D022 ZrAl₃ (I4/mmm, tetragonal) was studied in r2SCAN meta-GGA, where its ε2 at 0.5 eV excluding the intraband (Drude) term equals 17, its ε2 at 0.75 eV excluding the intraband (Drude) term equals 19, its ε2 at 1 eV excluding the intraband (Drude) term equals 15, its ε2 at 1.25 eV excluding the intraband (Drude) term equals 12, its ε2 at 1.5 eV excluding the intraband (Drude) term equals 16 and its ε2 at 2 eV excluding the intraband (Drude) term equals 18.

SrCu₅In₂ (Immm, orthorhombic) was studied in r2SCAN meta-GGA, where its ε2 at 3 eV excluding the intraband (Drude) term equals 7.2 and its ε2 at 5 eV excluding the intraband (Drude) term equals 4.3.

TaW3B4 (Pmm2) was studied in r2SCAN meta-GGA, where its ε2 at 0.5 eV excluding the intraband (Drude) term equals 68, its ε2 at 0.75 eV excluding the intraband (Drude) term equals 55, its ε2 at 1 eV excluding the intraband (Drude) term equals 44, its ε2 at 1.25 eV excluding the intraband (Drude) term equals 32, its ε2 at 1.5 eV excluding the intraband (Drude) term equals 26 and its ε2 at 2 eV excluding the intraband (Drude) term equals 15.

Within r2SCAN meta-GGA, BaIrCu₂ (R3m, rhombohedral) is found to have an ε2 at 3 eV excluding the intraband (Drude) term of 10 and an ε2 at 5 eV excluding the intraband (Drude) term of 4.8.

Within r2SCAN meta-GGA, Ni₃InGe₂ (P6/mmm, hexagonal) is found to have an ε2 at 0.5 eV excluding the intraband (Drude) term of 42, an ε2 at 0.75 eV excluding the intraband (Drude) term of 42, an ε2 at 1 eV excluding the intraband (Drude) term of 33, an ε2 at 1.25 eV excluding the intraband (Drude) term of 30, an ε2 at 1.5 eV excluding the intraband (Drude) term of 29 and an ε2 at 2 eV excluding the intraband (Drude) term of 15.

LaIn (Cmcm, orthorhombic) was studied in r2SCAN meta-GGA, where its ε2 at 0.5 eV excluding the intraband (Drude) term equals 67, its ε2 at 0.75 eV excluding the intraband (Drude) term equals 46, its ε2 at 1 eV excluding the intraband (Drude) term equals 43, its ε2 at 1.25 eV excluding the intraband (Drude) term equals 33, its ε2 at 1.5 eV excluding the intraband (Drude) term equals 27 and its ε2 at 2 eV excluding the intraband (Drude) term equals 23.

In₄Ga₄Sn (I4/mmm, tetragonal) was studied in r2SCAN meta-GGA, where its ε2 at 0.5 eV excluding the intraband (Drude) term equals 116, its ε2 at 0.75 eV excluding the intraband (Drude) term equals 49, its ε2 at 1 eV excluding the intraband (Drude) term equals 45, its ε2 at 1.25 eV excluding the intraband (Drude) term equals 50, its ε2 at 1.5 eV excluding the intraband (Drude) term equals 41 and its ε2 at 2 eV excluding the intraband (Drude) term equals 17.

Within r2SCAN meta-GGA, Sr3Rh7Sn2 (R-3m) is found to have an ε2 at 3 eV excluding the intraband (Drude) term of 9.4 and an ε2 at 5 eV excluding the intraband (Drude) term of 6.3.